DFT results

Q: What does the study of a defect (r2SCAN, against HSE06's band edges, with one trapped carrier's self-interaction removed) give for Sb on Te's site in Be4Te3Se (space group I-42m)?
A: The defect formation energy for a midgap Fermi level, minimized over the allowed atomic chemical potentials is 0.56 eV.

Q: What does the study of a defect (r2SCAN, against HSE06's band edges, with one trapped carrier's self-interaction removed) give for P on S's site in MgZnS2 (space group F-43m)?
A: The defect formation energy for a midgap Fermi level, minimized over the allowed atomic chemical potentials is 0.68 eV.

Task: estimate the the study of a defect (r2SCAN, against HSE06's band edges) result for a H interstitial (H_i) in tetragonal In2SiTe (space group #122).
Answer: defect formation energy for a midgap Fermi level, minimized over the allowed atomic chemical potentials 1.25 eV

Q: What does the study of a defect (r2SCAN+rVV10, against HSE06's band edges, with one trapped carrier's self-interaction removed) give for a Zn-on-Al substitution (ZnAl) in orthorhombic MgAlSbTe (space group #31)?
A: The defect formation energy for a midgap Fermi level, minimized over the allowed atomic chemical potentials is 0.01 eV.

Task: estimate the the study of a defect (r2SCAN, against HSE06's band edges, with one trapped carrier's self-interaction removed) result for a P-on-S substitution (PS) in orthorhombic KCuZnTiS4 (space group #40).
Answer: defect formation energy for a midgap Fermi level, minimized over the allowed atomic chemical potentials 1.80 eV

Q: What does the study of a defect (r2SCAN, against HSE06's band edges) give for a Zn-on-In substitution (ZnIn) in tetragonal ordered In1.5Al0.5S3 (space group #141)?
A: The defect formation energy for a midgap Fermi level, minimized over the allowed atomic chemical potentials is 1.00 eV.

Task: estimate the the study of a defect (r2SCAN, against HSE06's band edges, with one trapped carrier's self-interaction removed) result for a Ca-on-Y substitution (CaY) in monoclinic Sr3Y4O9 (space group #12).
Answer: defect formation energy for a midgap Fermi level, minimized over the allowed atomic chemical potentials -0.26 eV

Task: estimate the the study of a defect (r2SCAN, against HSE06's band edges) result for P on S's site in Cu4TiS4 (space group I-42m).
Answer: defect formation energy for a midgap Fermi level, minimized over the allowed atomic chemical potentials 0.87 eV